First-principles data

Task: estimate the ωB97M-V/C-PCM//B3LYP-D4 result for aqueous scission of the Si-Si bond in Si(OH)F-Si by HF together with H$_{3}$O⁺ on the edge of a 10-atom silicon cage terminated with H, a cluster model of Si (100) (explicit solvation by 3 extra waters, 1 molar etchant in preassociated form, associative channel) (remark: this method missed its lab check; the change with temperature is unreliable).
Answer: log10 of the Eyring rate per bond in s⁻¹ (80 °C, 1 mol/L of preassociated etchant) -4.2